Computed values

compound	space group	system	method	result
Hg6TeS3Se2	-	sheet, +2.4% biaxial strain in its plane	DFT-r2SCAN	average nearest-neighbour interatomic distance 2.559 Å; distance between the outermost atomic planes 7.239 Å; minimum first-shell coordination distance d_min of Te 2.746 Å; longest center-to-vertex distance in the Te coordination polyhedron 2.772 Å
TaNbVN3	P3m1	+1.5% biaxial strain in the (0001) plane, other dimensions held	DFT-r2SCAN	average nearest-neighbour interatomic distance 2.182 Å; minimum first-shell coordination distance d_min of N 2.136 Å; longest center-to-vertex distance in the N coordination polyhedron 2.238 Å
CaAu3Ni2	P6/mmm	on the lattice of BaAu3Ni2	DFT-r2SCAN	average nearest-neighbour interatomic distance 2.734 Å; ⟨d⟩ from the Ca site to its 18 NNs 3.427 Å
In3GaAsSb3	R3m	biaxially strained by +1.6% in the (10-10) plane, cell otherwise fixed	DFT-PBEsol	average nearest-neighbour interatomic distance 2.716 Å; minimum first-shell coordination distance d_min of As 2.666 Å; longest center-to-vertex distance in the As coordination polyhedron 2.730 Å
MnRhAs	P-62m	magnetic moments in a 120° arrangement	DFT-PBEsol	average nearest-neighbour interatomic distance 2.460 Å
Sc8B2N2Se3S	C2/m	constrained to the Sc8C2N2Se3S lattice	DFT-r2SCAN	average nearest-neighbour interatomic distance 2.417 Å; ⟨d⟩ from the B site to its 6 NNs 2.358 Å
ZrPtGa	P-62m	constrained to the ZrFeGa lattice	DFT-r2SCAN	average nearest-neighbour interatomic distance 2.589 Å; average distance from the Pt site to its first coordination shell 2.624 Å
MgMn3Se2Te2	P3m1	constrained to the MgZn3Se2Te2 lattice	DFT-r2SCAN	average nearest-neighbour interatomic distance 2.564 Å; ⟨d⟩ from the Mn site to its 4 NNs 2.568 Å
PdTl6	P4/mmm	constrained to the PdIn6 lattice	DFT-r2SCAN	average nearest-neighbour interatomic distance 2.920 Å; average distance from the Tl site to its first coordination shell 3.201 Å
MnRhNiAl	Pmmm	constrained to the MnRhNiGa lattice	DFT-PBEsol	average nearest-neighbour interatomic distance 2.544 Å; ⟨d⟩ from the Al site to its 12 NNs 2.634 Å
MnFe2PtPd2	C2/m	constrained to the MnFe2PtNi2 lattice	DFT-PBEsol	average nearest-neighbour interatomic distance 2.523 Å; ⟨d⟩ from the Pd site to its 12 NNs 2.569 Å
HfZrO4 (HZO)	I41/a	biaxially strained by +1% in the (001) plane, cell otherwise fixed	DFT-PBEsol	average nearest-neighbour interatomic distance 2.067 Å; minimum first-shell coordination distance d_min of Hf 2.063 Å; longest center-to-vertex distance in the Hf coordination polyhedron 2.063 Å
Y4CoCuS2	Amm2	biaxially strained by +3% in the (001) plane, cell otherwise fixed	DFT-r2SCAN	average nearest-neighbour interatomic distance 2.702 Å; minimum first-shell coordination distance d_min of Cu 2.486 Å; longest center-to-vertex distance in the Cu coordination polyhedron 2.486 Å
Ag2Cu3Al5	Cm	biaxially strained by -2.4% in the (100) plane, cell otherwise fixed	DFT-r2SCAN	average nearest-neighbour interatomic distance 2.455 Å; minimum first-shell coordination distance d_min of Al 2.372 Å; longest center-to-vertex distance in the Al coordination polyhedron 3.237 Å
CsHgGaF6	P312	+1.5% shear, axes [11-20] and [1-100]	DFT-HSE06	average nearest-neighbour interatomic distance 2.078 Å; minimum first-shell coordination distance d_min of Cs 3.008 Å; longest center-to-vertex distance in the Cs coordination polyhedron 3.035 Å
YRhH6	R-3m	-3% axial strain along [0001] at fixed cross-section	DFT-HSE06	average nearest-neighbour interatomic distance 1.723 Å; minimum first-shell coordination distance d_min of H 1.624 Å; longest center-to-vertex distance in the H coordination polyhedron 1.624 Å